DFT results

A Zn atom (bonded to 4 O; 3.08 Å from the defect) at interstitial H (charge -1; as a hydroxyl; nearest metals Zn at 2.3 Å, Zn at 2.4 Å, Ga at 2.6 Å, Zn at 2.6 Å and In at 3.0 Å) in amorphous InGaZnO_x (In/Ga/Zn molar ratio 1/3/6) was studied in r2SCAN (remark: not checked against measurements; a learned potential made the glass; metals trap two of the electrons, and in HSE06 such forms are almost never as stable as charge +1; includes a lasting rearrangement of the glass; without the cell's charged background, about 0.2 eV higher per unit of positive charge; with the core hole its sign may differ), where its initial-state Zn 1s binding-energy shift (relative to its element's mean in the defect-free film) equals -0.32 eV and its initial-state Zn 1s binding-energy shift (relative to the same atom without the defect) equals -0.45 eV.
the amorphous phase of Ru48Si12O40 (melted and then quenched) was studied in PBEsol (remark: its elements have begun to separate, so it may depend on the cell's size; not fully relaxed; a learned potential made the glass), where its typical distance from Si to the nearest Si equals 2.90 Å, its typical distance from Si to the nearest O equals 1.61 Å, its typical distance from Si to the nearest Ru equals 3.24 Å, its typical distance from O to the nearest O equals 2.59 Å, its typical distance from O to the nearest Ru equals 2.09 Å and its typical distance from Ru to the nearest Ru equals 2.48 Å.
Within rev-vdW-DF2, the N2H4* + Cl* → NH2NH* + HCl* step on the (100) surface of Rh (remark: this method missed its lab check; only an estimate, as no saddle converged; a reactant or product has no intact minimum) is found to have an activation barrier from the separately adsorbed reactants of 1.67 eV.
Within transition-state theory on ωB97M-V//r2SCAN+rVV10, the reaction GeH3SiH3(g) + H* → SiH3* + GeH4(g) (exchange with a surface group; the molecule's Si atom gives one of its own H atoms to the leaving group, and takes the surface's) at a surface Ge atom on H-covered Ge(001)-2×1 (2.56 nm² simulation cell) (remark: not checked against measurements; a higher saddle may lie on the way; a lower path may exist) is found to have a log10 of the rate of crossing the barrier in s⁻¹ (from the gas at 1 Torr, per free site, 300 °C) of -13.2, a log10 of the rate of crossing the barrier in s⁻¹ (from the gas at 1 Torr, per free site, 400 °C) of -10.8, a log10 of the rate of crossing the barrier in s⁻¹ (from the gas at 1 Torr, per free site, 500 °C) of -9.0, a log10 of the rate constant of crossing the barrier in s⁻¹ (from the adsorbed state, 300 °C) of -6.1, a log10 of the rate constant of crossing the barrier in s⁻¹ (from the adsorbed state, 400 °C) of -3.1 and a log10 of the rate constant of crossing the barrier in s⁻¹ (from the adsorbed state, 500 °C) of -1.0.